DFT results

compound	symmetry	theory	remark	alloy formation enthalpy from the I4/mmm parent compounds Ba₂Ag₂CoO₂Se₂ and Ba₂Ag₂ZnO₂Se₂ [meV/atom]
Ba₄Ag₄ZnCoO₄Se₄	Cmmm	HSE	doubtful: it includes the strain energy of another functional's geometry	-9.197